{"formula": "Ca5(AsO4)3F", "sg": "P63/m", "xc": "r2SCAN meta-GGA", "formation energy [eV per atom]": -2.65}
{"formula": "Sc6AsS3", "sg": "C2/m", "xc": "r2SCAN meta-GGA", "formation energy [eV per atom]": -1.56}
{"formula": "GdNpTe4", "sg": "P4mm", "xc": "r2SCAN meta-GGA", "formation energy [eV per atom]": -1.31}
{"formula": "Mo3N2", "sg": "R-3m", "xc": "rev-vdW-DF2", "formation energy [eV per atom]": -0.49}
{"formula": "Sr2La2MgTi3O12", "sg": "P1", "xc": "r2SCAN meta-GGA", "formation energy [eV per atom]": -3.51}
{"formula": "Tl4Bi", "sg": "R-3m", "xc": "r2SCAN meta-GGA", "formation energy [eV per atom]": 0.03}
{"formula": "Na3HfNbSi3O12", "sg": "Cc", "xc": "HSE06 hybrid DFT", "formation energy [eV per atom]": -2.81}
{"formula": "Ga4GeSb2Te", "sg": "I-42m", "xc": "r2SCAN meta-GGA", "formation energy [eV per atom]": -0.23}
{"formula": "CrRu3", "sg": "P63/mmc", "xc": "DFT (PBEsol)", "formation energy [eV per atom]": 0.01}
{"formula": "Y6RhS5", "sg": "C2/m", "xc": "r2SCAN meta-GGA", "formation energy [eV per atom]": -2.03}
{"formula": "AgZn2GaS4", "sg": "I-42m", "xc": "r2SCAN meta-GGA", "formation energy [eV per atom]": -0.80}
{"formula": "In3SbTe2", "sg": "Immm", "xc": "r2SCAN+rVV10", "formation energy [eV per atom]": -0.32}
{"formula": "CaY4Ge3O13", "sg": "P63", "xc": "r2SCAN meta-GGA", "formation energy [eV per atom]": -3.01}
{"formula": "CaRh2O4", "sg": "Pnma", "xc": "r2SCAN meta-GGA", "formation energy [eV per atom]": -1.67}
{"formula": "Bi2TeO6", "sg": "P21/c", "xc": "r2SCANh", "formation energy [eV per atom]": -1.23}
{"formula": "double perovskite Ca2ScSbO6", "xc": "r2SCAN meta-GGA", "formation energy [eV per atom]": -2.97}
{"formula": "Gd4Si3", "sg": "I-43d", "xc": "r2SCAN meta-GGA", "formation energy [eV per atom]": -0.74}
{"formula": "Y2Al2Sn3", "sg": "C2/m", "xc": "r2SCAN meta-GGA", "formation energy [eV per atom]": -0.46}
{"formula": "N-melilite (Y2Si3O3N4)", "xc": "r2SCAN meta-GGA", "formation energy [eV per atom]": -2.33}
{"formula": "ordered Sr0.8Ca0.2O", "sg": "I4/m", "xc": "PBE0", "formation energy [eV per atom]": -2.82}
{"formula": "gamma-selenium(IV) oxide", "xc": "r2SCAN+rVV10", "formation energy [eV per atom]": -0.75, "experiment": "SeO2 (P42/mbc): formation enthalpy = -230.1 kJ/mol (298 K)"}
{"formula": "PtAlO4", "sg": "I41md", "xc": "PBE0", "formation energy [eV per atom]": -1.49}
{"formula": "chalcopyrite AgAlSe2", "sg": "I-42d", "xc": "r2SCAN meta-GGA", "formation energy [eV per atom]": -0.74}
{"formula": "MgTi2O4", "sg": "Cc", "xc": "r2SCAN+U", "formation energy [eV per atom]": -3.03}
{"formula": "EuGd3S4", "sg": "Pmmm", "xc": "r2SCAN meta-GGA", "formation energy [eV per atom]": -2.31}
{"formula": "Li5ScO4", "sg": "P2/m", "xc": "r2SCAN meta-GGA", "formation energy [eV per atom]": -2.46}
{"formula": "Sc4In2O9", "sg": "P-1", "xc": "r2SCAN+rVV10", "formation energy [eV per atom]": -3.20}
{"formula": "Mn4Fe3Al", "sg": "Fmmm", "xc": "r2SCAN meta-GGA", "formation energy [eV per atom]": 0.01}
{"formula": "Fe5Ni7", "sg": "C2/m", "xc": "r2SCAN meta-GGA", "formation energy [eV per atom]": -0.07}
{"formula": "Sc4SbS2", "sg": "C2/m", "xc": "r2SCAN meta-GGA", "formation energy [eV per atom]": -1.43}
{"formula": "InSbSe2", "sg": "R-3m", "xc": "r2SCAN+rVV10", "formation energy [eV per atom]": -0.32}
{"formula": "Sc4Co3Ru", "sg": "P4/mmm", "xc": "r2SCAN meta-GGA", "formation energy [eV per atom]": -0.37}